First-principles data

Task: estimate the r2SCAN meta-GGA result for the Ge_Si defect in MgRuRhSi (F-43m, No. 216) (1 of 8 replaced).
Answer: electronic DOS in a window of about ±0.4 eV centered on the Fermi energy 0.331 states/eV per atom

Task: estimate the HSE06 hybrid DFT result for the Rh_Ru defect in RuSn2 (I4/mcm, No. 140) (1 of 8 replaced).
Answer: electronic DOS in a window of about ±0.4 eV centered on the Fermi energy 0.419 states/eV per atom

Task: estimate the r2SCAN meta-GGA result for the Ti_Nb defect in Nb2MoZn (P4/mmm, No. 123) (1 of 16 replaced).
Answer: electronic DOS in a window of about ±0.4 eV centered on the Fermi energy 0.533 states/eV per atom

Q: What does r2SCAN+SOC give for a neutral La vacancy in LaRh2B2N (I4/mmm) (30-atom cell)?
A: The electronic DOS in a window of about ±0.4 eV centered on the Fermi energy is 0.203 states/eV per atom.

Q: What does r2SCAN meta-GGA give for O substituting for N (site 2 of 4) in Ta3Nb4C3N4 (P3m1) (8.33% O)?
A: The electronic DOS in a window of about ±0.4 eV centered on the Fermi energy is 0.417 states/eV per atom.

Q: What does r2SCAN meta-GGA give for the Sn_Zn defect (next to 4 Mg and 8 Pt) in ordered Mg0.25Zn0.75Pt (I4/mmm, No. 139) (1 of 15 replaced) (remark: doubtful)?
A: The electronic DOS in a window of about ±0.4 eV centered on the Fermi energy is 0.226 states/eV per atom.

Task: estimate the HISS result for Hf4GeC2Bi (P-6m2, No. 187).
Answer: electronic DOS in a window of about ±0.4 eV centered on the Fermi energy 0.332 states/eV per atom

Task: estimate the HSE06 hybrid DFT result for the Zr_Hf defect in Mg2Hf2Pt3 (R-3m, No. 166) (1 of 8 replaced).
Answer: electronic DOS in a window of about ±0.4 eV centered on the Fermi energy 0.367 states/eV per atom